Calculated properties

We ran r2SCAN on the (110) facet of niobium iridium indium antimonide (Nb2Ir2InSb) (space group I-42d) (Nb2Ir2InSb termination above Nb2Ir2InSb) and found that its out-of-plane displacement of outer iridium atoms (positive away from the slab centre) is -0.17 Å, its out-of-plane displacement of outer niobium atoms (positive away from the slab centre) is -0.12 Å, its out-of-plane displacement of outer indium atoms (positive away from the slab centre) is 0.17 Å and its out-of-plane displacement of outer antimony atoms (positive away from the slab centre) is 0.22 Å.
We ran r2SCAN on the (10-2) facet of strontium indium tantalum oxide (SrInTaO5) (space group C2/c) (O termination above O and SrInTaO) and found that its out-of-plane displacement of outer oxygen atoms (positive away from the slab centre) is 0.18 Å.
We ran HSE06 on BiGaTeO6(11-20) surface (space group P312) (half a layer of O termination above half a layer of O and O, from the bulk band edges) and found that its electron affinity is 3.62 eV.
We ran r²SCAN+rVV10 with HSE06 band edges on a sulfur vacancy (VS) in Sb2S3 (space group P-1) (Wyckoff position 2i (0.28, 0.43, 0.61)) (remark: further charges may be stable; From another starting structure this defect rearranged the whole cell, so a lower form exists, its energies are upper limits, and its levels may be wrong) and found that its (+2/0) defect level above the top of the valence band is 0.51 eV, its (+2/0) defect level below the bottom of the conduction band is 1.93 eV, its (0/-1) defect level above the top of the valence band is 2.25 eV, its (0/-1) defect level below the bottom of the conduction band is 0.19 eV, its (-1/-2) defect level above the top of the valence band is 2.28 eV and its (-1/-2) defect level below the bottom of the conduction band is 0.16 eV.
When the oxygen self-interstitial (O_i) in K2NiF4-type Ca2GeO4 (growth conditions most conducive to defect formation) is calculated with r²SCAN with HSE06 band edges (remark: further charges may be stable), the formation energy (E_F = E_g/2) is 2.24 eV.
When C9H4FeN2O4(001) surface (space group P2_1/c) (H (out of CH2) termination above N (out of CN), C (out of CH), H (out of CH), C (out of CN), N, CH (out of CH2) and C) is calculated with r²SCAN+rVV10, the empty surface state depth below E_C is 0.29 eV and the half the trace of the surface stress tensor (tensile positive) is -0.1 N/m.
We ran r2SCAN on the (100) surface of MnFeAl4 (space group P4/mmm) (ending in FeAl2 over MnAl2 and, on the other side, ending in MnAl2 over FeAl2) and found that its mean E_surf is 1.98 J/m² and its mean direction-averaged surface stress (tensile positive) is 2.1 N/m.
We ran r2SCAN on kappa-phase Zr9Mo4B(10-10) surface (2 Zr termination above 2 Zr and, on the other side, 2 Zr termination above B) and found that its mean E_surf is 2.02 J/m² and its mean direction-averaged surface stress (tensile positive) is 0.8 N/m.
We ran r²SCAN with HSE06 band edges on Zr on Y's site in Y(BH4)3 (space group Fm-3c) (in equilibrium with the phases into which the crystal would decompose) (remark: further charges may be stable) and found that its formation energy (E_F = E_g/2) is 2.07 eV.
We ran HSE06 on KMgPO4·H2O(110) surface (space group Pmn2_1) (H termination above O and O, from the bulk band edges) and found that its electron affinity is 0.12 eV.
When a nitrogen vacancy (VN) in C2H9BKN (space group P2_1/c) is calculated with HSE06, the (+1/0) defect level above the top of the valence band is 1.60 eV, the (+1/0) defect level below the bottom of the conduction band is 3.42 eV, the (0/-1) defect level above the top of the valence band is 3.33 eV and the (0/-1) defect level below the bottom of the conduction band is 1.69 eV.
We ran r²SCAN+rVV10 on RhSeBr (space group C2/m) and found that its energy above the convex hull is 0.0 meV per atom, its E_coh is 3.90 eV/atom and its density is 6.43 g/cm³.